r2SCAN run on LaRh2PtB in P4/mmm finished: electrons per atom (filled shells, Pt 5d) = 8.8, band centre from the Fermi level (filled shells, Pt 5d) = -4.28 eV, electrons per atom (filled shells, B 2p) = 2.4, band centre from the Fermi level (filled shells, B 2p) = -5.07 eV
r2SCAN run on SrRhIrP2 in P3221 finished: electrons per atom (filled shells, Rh 4d) = 8.3, band centre from the valence band top (filled shells, Rh 4d) = -3.22 eV, electrons per atom (filled shells, Ir 5d) = 8.1, band centre from the valence band top (filled shells, Ir 5d) = -3.62 eV, electrons per atom (filled shells, P 3p) = 3.7, band centre from the valence band top (filled shells, P 3p) = -4.54 eV
r2SCAN run on IrTiCaO₆ in P3̄1c finished: net moment = 0.00 μB per atom
r2SCAN run on RhNi₄Co₅ in P1 finished: states at the Fermi level = 0.93 per eV per atom
r2SCAN run on ordered TaW₀.₂Mo₀.₈ in P4/mmm finished: nearest neighbours (Ta–Mo) = 2.78 Å, nearest neighbours (Ta–W) = 2.79 Å
r2SCAN+U run on MnGa2MoO8 in Cmmm finished: distance to the next valence band of its spin = 0.34 eV
r2SCAN run on CrKTeO₆ in P312 finished: mean Bader basin volume (K) = 20.8 Å³, mean Bader basin volume (Cr) = 6.4 Å³, mean Bader basin volume (Te) = 8.9 Å³, mean Bader basin volume (O) = 15.7 Å³
r2SCAN run on Tl2Ba2CaCu2O8 in I4/mmm finished: bulk modulus = 90 GPa [measured: bulk modulus = 120 GPa (adiabatic)]
r2SCAN+rVV10 run on PuNpRb₂Se₄ in P2/m finished: mean Bader basin volume (Rb) = 28.7 Å³, mean Bader basin volume (Np) = 22.5 Å³, mean Bader basin volume (Pu) = 22.1 Å³, mean Bader basin volume (Se) = 38.3 Å³
r2SCAN run on Pd2AuGa in Fmmm finished: states at the Fermi level = 0.14 per eV per atom
HSE06 run on Pb₃Te₂Cl₂ in C2/m finished: computed least direct gap = 1.56 eV, computed band gap with spin-orbit coupling = 0.84 eV, computed least direct gap with spin-orbit coupling = 0.84 eV
r2SCAN+rVV10 run on PuCaRbBr₆ in P3̄1c finished: magnetisation = 0.17 T